Calculated properties

Crystal	Space group	Case	Theory	Remark	Result
Co2Pd3Sb2	Ibam	-	GGA-PBE	-	lattice constant a 6.546 Å; lattice constant b 11.92 Å; lattice constant c 5.662 Å
AlW7	P2/m	-	PET-MAD-S 1.6 (machine-learned potential)	without LO-TO splitting	top optical phonon 325 cm-1
Cd4Hg2SeTe5	P3m1	-	GGA-PBE	doubtful: so small a gap may close between the k-points	calculated band gap 0.05 eV
GeSiTi	F222	uniaxial strain ∥ [001]: +3%	PET-OMat-S (machine-learned potential)	-	energy relative to the unstrained cell 11.25 meV/atom; uniaxial stress, positive in tension 7.530 GPa
cubic zirconium dioxide	-	-	GGA-PBEsol	-	hole mass (harmonic mean over directions) 0.702 m_e
CsF6ScTl2	I4/m	-	DFT-LDA	doubtful: it includes the strain energy of another functional's geometry	energy of formation -2.94 eV/atom
Sc4YN5	R-3m	-	MACE-MPA-0 (machine-learned potential)	without LO-TO splitting	top optical phonon 628 cm-1
BN (boron nitride)	-	sheet, +1.6% equibiaxial in-plane strain	r²SCAN	-	ionization energy 6.10 eV